DFT results

Calculations on H_i near the a-La2O3/a-SiO2 interface (2.4 Å into the amorphous SiO2 from interface 1, bonded to 1 O at charge +1, bonded to 1 Si at charge -1, Fermi level at the VBM of amorphous La2O3, against H2 molecules) with HSE06 hybrid DFT (remark: one site in one model; not checked against measurements) yield a formation energy, charge state +1 of -1.42 eV and a formation energy, charge state 0 of 2.32 eV.
With r²SCAN+rVV10//rev-vdW-DF2, we obtain for CH3C(CH2)N on Al/Cu-terminated η2-CuAl(001) (axis setting b < c < a) (remark: the same calculation in rev-vdW-DF2 missed its lab check) a formation energy E_f with respect to gaseous CH4, NH3 and H2 of 2.22 eV.
Calculations on C2 on CHC-precovered Rh(111) (3.0 CHC/nm²) (1.01 nm² cell) with r²SCAN+rVV10//rev-vdW-DF2 (remark: the same calculation in rev-vdW-DF2 missed its lab check on clean surfaces; the slab's lower magnetic state isn't used) yield an E_f (vs. CH4(g), H2(g)) of 4.02 eV and a change in adsorption energy relative to the clean surface (positive = weaker binding) of 0.32 eV.
Calculations on N_O near the a-SiO2/a-InGaZnO4 interface (0.3 Å into the amorphous SiO2 from interface 1, at a site bonded to 1 In + 1 Si + 1 Zn, Fermi level at the VBM of amorphous InGaZnO4, against N2 molecules and O2 molecules) with r2SCAN meta-GGA (remark: one site in one model; not checked against measurements) yield a formation energy, charge state 0 of 4.76 eV.